Formula	Case	Theory	Remark	Result
formation of SiCl₂CH₃* and an adsorbed chlorine atom from SiCl₃CH₃* on silicon-terminated C49-type TiSi₂(021) (Miller indices for a < c < b)	-	harmonic transition-state theory on rev-vdW-DF2	this method missed its lab check on barriers	log10 of the forward rate constant in s⁻¹ (200 °C) 4.6; log10 of the forward rate constant in s⁻¹ (300 °C) 5.9; log10 of the forward rate constant in s⁻¹ (400 °C) 6.8; log10 of the backward rate constant in s⁻¹ (300 °C, per site at unit coverages) -3.0; log10 of the reaction probability per collision from the gas (300 °C) -7.2
reaction Ru(chd)(CO)3* → Ru(CO)3* + chd* on Ru(0001) precovered with 5.0 O per nm²	1.59 nm² cell, chd: 1,3-cyclohexadiene	harmonic transition-state theory on optB88-vdW//rev-vdW-DF2	the same calculation in rev-vdW-DF2 missed its lab check on clean surfaces' barriers; the path may rise further; only an estimate, as no saddle converged; may be too fast, as any rise to the separated fragments isn't counted	log10 of the forward rate constant in s⁻¹ (200 °C) -12.9; log10 of the forward rate constant in s⁻¹ (300 °C) -8.0; log10 of the forward rate constant in s⁻¹ (400 °C) -4.6